Calculated properties

ωB97M-V//ωB97X-D3(BJ) predicts that gaseous ScCp2(SH) (name: bis(cyclopentadienyl)(sulfanyl)scandium) has a S 3p character of the vertically ionized orbital of 84 %, a Sc 3d character of the vertically ionized orbital of 10 % and a r_rms (ionized orbital, vertical ionization) of 1.6 Å.